Calculated properties

ZrTaN3 in Pnma, no. 62, ruthenium on the tantalum site, 1 in 8 | PET-OMat-S+D3(BJ) (machine-learned potential) | ΔE_sub 5.04 eV
Hf4SiN2 in Cmcm, no. 63, indium on the silicon site, 1 in 4 | DFT (PBEsol) | ΔE_sub 1.99 eV
WFeCo2 in P4/mmm, Au substituting for Fe, 1 in 8 | DFT (PBEsol) | ΔE_sub 1.42 eV
LaPdGa2Si in C2, no. 5, nickel on the silicon site, 1 in 5 | HSE06 hybrid DFT | ΔE_sub 0.78 eV
SnF3 in Fm-3m, no. 225, lead on the tin site (site 2 of 2), 1 in 8 | mBEEF (remark: doubtful: it includes the strain energy of another functional's geometry) | ΔE_sub -0.66 eV
Nb5Se4 in I4/m, no. 87, platinum on the niobium site (7-fold site), 1 in 15 | HSE06 hybrid DFT | ΔE_sub 1.32 eV
In3Al3P5Sb in Pm, no. 6, iron on the aluminum site (site 3 of 3), 1 in 6 | r2SCAN meta-GGA | ΔE_sub 1.97 eV
Zr3TiVGe3 in P-31m, no. 162, arsenic on the germanium site, 1 in 12 | PET-OMat-S (machine-learned potential) | ΔE_sub -0.48 eV
CuIn5S4Se4 in P-42m, P substituting for Se, 1 in 8 | DFT (PBEsol) | ΔE_sub 1.45 eV
CdS in Cm, no. 8, selenium on the sulfur site (site 4 of 6), 1 in 24 | DFT (PBEsol) | ΔE_sub 0.20 eV
BiSb3S6 in P21/m, no. 11, zinc on the antimony site (site 1 of 3), 1 in 12 | MACE-MPA-0 (machine-learned potential) | ΔE_sub -0.41 eV
LaMnGe in P4/nmm, no. 129, tin on the germanium site, 1 in 8 | DFT-LDA (remark: doubtful: it includes the strain energy of another functional's geometry) | ΔE_sub 0.41 eV
double perovskite Ca3TeO6, hydrogen on the oxygen site (site 2 of 3), 1 in 24 | HSE06 hybrid DFT | ΔE_sub 4.73 eV
KGeCl3 in P21/m, no. 11, antimony on the germanium site, 1 in 6 | HSE06 hybrid DFT | ΔE_sub 1.36 eV
YbZn11 in I41/amd, no. 141, indium on the zinc site (site 1 of 3), 1 in 22 | PET-OMat-S (machine-learned potential) | ΔE_sub 0.46 eV
Sr2Pt3ZnGe4 in C222, no. 21, tin on the germanium site (site 3 of 3), 1 in 12 | BEEF-vdW (remark: doubtful: it includes the strain energy of another functional's geometry) | ΔE_sub -0.07 eV
Hf3Ge2 in P4/mbm, Ca substituting for Hf (4-fold site), 1 in 18 | rMS-RPBEl (remark: doubtful: it includes the strain energy of another functional's geometry) | ΔE_sub 1.92 eV
Sr2Pd3 in C2/c, Ta substituting for Sr, 1 in 12 | HSE06 hybrid DFT | ΔE_sub 3.22 eV
Ti2CuSn in P4/mmm, no. 123, gold on the copper site, 1 in 8 | r2SCAN+SOC (remark: doubtful: it includes the strain energy of another functional's geometry) | ΔE_sub -0.65 eV
Zr5Mo in P4/mmm, Ta substituting for Zr (next to 4 Mo and 9 Zr), 1 in 20 | DFT-LDA (remark: doubtful: it includes the strain energy of another functional's geometry) | ΔE_sub -0.05 eV
NbW2MoS8 in Imm2, Bi substituting for W, 1 in 4 | r2SCAN+SOC (remark: doubtful: it includes the strain energy of another functional's geometry) | ΔE_sub 5.93 eV
ScHfRuNi in F-43m, Mn substituting for Ru, 1 in 8 | MACE-MPA-0 (machine-learned potential) | ΔE_sub 1.31 eV
NbMoCr4 in F-43m, no. 216, rhenium on the molybdenum site, 1 in 4 | HSE06 hybrid DFT (remark: doubtful: it includes the strain energy of another functional's geometry) | ΔE_sub -0.29 eV
Au5Ag5Sn2 in C2/m, no. 12, cadmium on the gold site (next to 7 Ag, 3 Au and 2 Sn), 1 in 15 | DFT (PBEsol) | ΔE_sub -0.03 eV
Ta2TiSiC4 in P3m1, no. 156, scandium on the tantalum site (site 1 of 2), 1 in 8 | DFT (PBEsol) | ΔE_sub -0.71 eV
MgHgS2 in I-42d, no. 122, bromine on the sulfur site, 1 in 16 | r2SCAN meta-GGA | ΔE_sub 0.59 eV
monoclinic Y2O3, strontium on the yttrium site (site 2 of 3), 1 in 12 | PET-OMat-S (machine-learned potential) | ΔE_sub 3.54 eV
Ta3GaC in Cmcm, no. 63, molybdenum on the tantalum site (15-fold site), 1 in 18 | HSE06 hybrid DFT (remark: doubtful: it includes the strain energy of another functional's geometry) | ΔE_sub 0.85 eV
Fe13Ge3 in Pm-3m, no. 221, aluminum on the iron site (site 2 of 4), 1 in 26 | DFT (PBEsol) | ΔE_sub -1.11 eV
YCuMnTe3 in Cmcm, Fe substituting for Mn, 1 in 6 | r2SCAN meta-GGA (remark: doubtful: it includes the strain energy of another functional's geometry) | ΔE_sub 1.19 eV
Zn2GeO4 in I41/amd, no. 141, tin on the germanium site, 1 in 4 | HSE06 hybrid DFT (remark: doubtful: it includes the strain energy of another functional's geometry) | ΔE_sub 0.86 eV
KNa2VO4 in I-42m, no. 121, cesium on the sodium site, 1 in 8 | DFT (PBEsol) | ΔE_sub 0.58 eV